Simulation summary

## O-site vacancy in 2:1 Ga:Zn amorphous oxide (cation atomic ratio), 168-atom sample no. 5, Fermi level at the conduction band minimum, against ½O2
HISS results
remark: a learned potential made the glass; not checked against measurements; corrected for the glass's own relaxation
formation energy E^f[X^q] of the lowest-energy site, q = 0: 3.39 eV

## an O vacancy in amorphous In-Ga oxide (In:Ga = 1:1), 180-atom sample no. 5, Fermi level at the conduction band minimum, against ½O2
r²SCAN results
remark: a learned potential made the glass; not checked against measurements
formation energy E^f[X^q] of the lowest-energy site, q = +2: 1.72 eV
formation energy E^f[X^q] of the lowest-energy site, q = 0: 2.82 eV